Simulation summary

Formula	Symmetry	Case	Theory	Remark	Result
tetragonal Sc₃Zn₂Ga (110) surface	#123	slab thickness = 7.0 Å	r2SCAN+SOC	-	density of states within about 0.2 eV of the Fermi energy 0.879 states/eV per atom
NbTe2	P63/mmc	sheet, 1 layer	r2SCAN+D3(BJ)	-	density of states within about 0.2 eV of the Fermi energy 0.737 states/eV per atom
CrB-type YGe (110) surface	#63	slab thickness = 15.8 Å	HSE12s+SOC	-	density of states within about 0.2 eV of the Fermi energy 0.547 states/eV per atom
orthorhombic SrCuZn₃ (100) surface	#63	slab thickness = 12.0 Å	optPBE-vdW	-	density of states within about 0.2 eV of the Fermi energy 0.634 states/eV per atom
tetragonal Sc₄AsTe₃ (100) surface	#139	slab thickness = 14.2 Å	PBEsol	-	density of states within about 0.2 eV of the Fermi energy 0.637 states/eV per atom
MgY4Zn2Al	R-3m	(10-10) surface, 4.4 Å film	HSEsol	-	density of states within about 0.2 eV of the Fermi energy 0.874 states/eV per atom
Zr3NbPd2	-	(110) film, about 10 Å thick ({110} on the underlying cubic axes), with Ni for the outermost Pd	r²SCAN	-	density of states within about 0.2 eV of the Fermi energy 1.157 states/eV per atom
tetragonal Fe₄Pd₄Ni (001) surface	#139	slab thickness = 7.2 Å	r2SCAN+rVV10	-	density of states within about 0.2 eV of the Fermi energy 0.825 states/eV per atom; largest local spin magnetic moment μ_spin 3.231 μ_B
CaPdBi	-	(110) slab, approximately 7 Å thick	LDA	doubtful	density of states within about 0.2 eV of the Fermi energy 0.736 states/eV per atom
trigonal PdAuSnBi (112̄0) surface	#156	slab thickness = 8.6 Å	HSE06	-	density of states within about 0.2 eV of the Fermi energy 0.402 states/eV per atom
monoclinic CoNi₂Au₃Sn₆ (100) surface	#12	slab thickness = 19.0 Å	r²SCAN	-	density of states within about 0.2 eV of the Fermi energy 0.549 states/eV per atom
tetragonal Pt₄NiAg (110) surface	#123	slab thickness = 7.8 Å	HSE06	-	density of states within about 0.2 eV of the Fermi energy 0.377 states/eV per atom; spin polarisation near the Fermi level -8.80 %; largest local spin magnetic moment μ_spin 1.430 μ_B
trigonal Mg₆Ir₂Ag (112̄0) surface	#164	slab thickness = 6.8 Å	r²SCAN	-	density of states within about 0.2 eV of the Fermi energy 0.449 states/eV per atom
Y₄PdZn₂Al	-	(101̄0) slab, thickness ≈ 7 Å, indexed as {211} in the underlying cubic cell	SG4	-	density of states within about 0.2 eV of the Fermi energy 0.902 states/eV per atom
trigonal YScPd₂Ga₂ (101̄0) surface	#164	slab thickness = 11.4 Å	r²SCAN	-	density of states within about 0.2 eV of the Fermi energy 0.710 states/eV per atom
MoCoGe	-	(001) slab, ≈14-Å-thick layer with the outermost Mo substituted by Ta, indices in the ordered crystal's lattice basis	r²SCAN	doubtful: the cells may be in different spin or electronic states, so their differences needn't come from the stated change	density of states within about 0.2 eV of the Fermi energy 0.639 states/eV per atom